Ta2Mo2C3 in C2/m by r2SCAN => Ta-site V_zz 16.6 ×10²¹ V/m², (V_xx − V_yy)/V_zz at the Ta site 0.11, absolute value of the nuclear quadrupole coupling constant of tantalum 1269 MHz, frequency of the uppermost Ta NQR line 272 MHz, Mo-site V_zz -3.23 ×10²¹ V/m², (V_xx − V_yy)/V_zz at the Mo site 0.45
GdCoIn5 in P4/mmm by r2SCAN => average volume of gadolinium atoms by Bader partitioning 18.9 Å3, average volume of cobalt atoms by Bader partitioning 15.8 Å3, average volume of indium atoms by Bader partitioning 24.1 Å3
Ra3CeSe7 in Imm2 by r2SCAN+rVV10 => cerium 5d occupation number per atom 2.1, cerium 4f occupation number per atom 1.1, barycentre of the filled part of the Ce 4f band referenced to the valence band edge E_v -0.65 eV, selenium 4p occupation number per atom 4.8, barycentre of the filled part of the Se 4p band referenced to the valence band edge E_v -1.68 eV
SrMgAl in Imm2 by r2SCAN => electronic density of states at the Fermi level N(E_F) 0.46 per eV per atom
VCrRh in P4/nmm by r2SCAN (remark: With all its spins parallel, the crystal lies 69 meV per spin above this order in r2SCAN, which is far less than in the model. So its spins don't follow the model, and none of these values can be relied on) => mean atomic spin moment of vanadium including its induced spin density 1.09 Bohr magnetons, mean atomic spin moment of chromium including its induced spin density 2.06 Bohr magnetons
Ti2TaMo2 in R-3m by r2SCAN => absorption cross section per unit volume of a small sphere in water from 400 to 700 nm 11 μm²/μm³, absorption cross section per unit volume of a small sphere in water from 700 to 1350 nm 4.3 μm²/μm³
La5Ga2P in Pnma by r2SCAN => average net Bader charge per La atom 1.07 e, average net Bader charge per Ga atom -1.72 e, average net Bader charge per P atom -1.93 e
K2Re3Se6 in C2/c by r2SCAN => average volume of potassium atoms by Bader partitioning 21.8 Å3, average volume of rhenium atoms by Bader partitioning 14.5 Å3, average volume of selenium atoms by Bader partitioning 30.9 Å3
ScRu3Sn2 in P-3m1 by r2SCAN => L* 74, CIELAB red-green coordinate a* 1, b* 3, CIELAB chroma C* 3
Sr3Ga2(SeO3)6 in R-3c by r2SCAN => effective mass of electrons 1.80 m0
NiIr2Se4 in Fd-3m by r2SCAN => interband contribution to ε_2 at 0.5 eV 78, interband contribution to ε_2 at 0.75 eV 22, interband contribution to ε_2 at 1 eV 7.1, interband contribution to ε_2 at 1.25 eV 6.0, interband contribution to ε_2 at 1.5 eV 9.0, interband contribution to ε_2 at 2 eV 12
Ca2YScS4 in P2/m by r2SCAN => bulk modulus B 80 GPa
YNi9In2 in P4/mbm by r2SCAN => electronic density of states at the Fermi level N(E_F) 0.76 per eV per atom
BaY6Si3B6O24F2 in P3m1 by r2SCAN => barium 5p occupation number per atom 5.9, barycentre of the filled part of the Ba 5p band referenced to the valence band edge E_v -9.97 eV, yttrium 4d occupation number per atom 1.1, barycentre of the filled part of the Y 4d band referenced to the valence band edge E_v -2.71 eV, silicon 3p occupation number per atom 0.9, barycentre of the filled part of the Si 3p band referenced to the valence band edge E_v -4.04 eV
MgIrCuGa in F-43m by r2SCAN => average net Bader charge per Mg atom 1.61 e, average net Bader charge per Ir atom -1.83 e, average net Bader charge per Cu atom -0.20 e, average net Bader charge per Ga atom 0.41 e
MgNiP in Pnma by r2SCAN => electronic density of states at the Fermi level N(E_F) 0.42 per eV per atom
LaRuAl4Si2 in P4/mmm by r2SCAN => L* 78, CIELAB red-green coordinate a* 3, b* 3, CIELAB chroma C* 4
SrAu4Sn in F-43m by r2SCAN => ω_p 2.70 eV, Fermi velocity v_F (rms) 5.46 ×10⁵ m/s, figure of merit ρ_0λ 38.2 ×10⁻¹⁶ Ω m²
PdAg4Au5 in P4/mmm by r2SCAN => Pd 4d PDOS at E_F (states/eV/Pd atom) 0.45, Ag 4d PDOS at E_F (states/eV/Ag atom) 0.041, Au 5d PDOS at E_F (states/eV/Au atom) 0.096
CoSn(SO4)2 in P-1 by r2SCAN+U => C44 34.8 GPa, C55 30.0 GPa, C66 34.3 GPa, C14 -0.5 GPa, C15 13.4 GPa, C16 -11.8 GPa
Mg2Cu in I4/mcm by r2SCAN => Mg-site V_zz -1.37 ×10²¹ V/m², (V_xx − V_yy)/V_zz at the Mg site 0.85, absolute value of the nuclear quadrupole coupling constant of magnesium 6.59 MHz, frequency of the uppermost Mg NQR line 1.79 MHz, Cu-site V_zz -3.97 ×10²¹ V/m², (V_xx − V_yy)/V_zz at the Cu site 0.00
La2Cu5Au5 in Pmmm by r2SCAN => density of states at the Fermi energy including spin-orbit interaction 0.48 per eV per atom
MnCo5 in Cmmm by r2SCAN => elastic shear modulus 109 GPa, Young's modulus E 273 GPa, Poisson ratio 0.26, density 8.53 g/cm³, modulus of hydrostatic compression 188 GPa, universal anisotropic index 0.89
Ta5Co4P4 in I4/m by r2SCAN => formation enthalpy -0.7 eV/atom